Calculated properties

1. methylated a-SiO2 representing SiOCH, with surface densities of 2.8 nm⁻² for Si-CH3 and 1.4 nm⁻² for OH, (1-ethyl-1,4-cyclohexadiene)(ethylbenzene)ruthenium adsorbed, in-plane cell area 1.45 nm², pressure of the gas 10 Pa: transition-state theory on HSE06-D3(BJ)//r²SCAN+rVV10 (remark: not checked against measurements; one patch of a glass that a learned potential made; the slab may have a lower form) log10 of the equilibrium fractional coverage by the intact molecule, ignoring reactions (250 °C) -5.8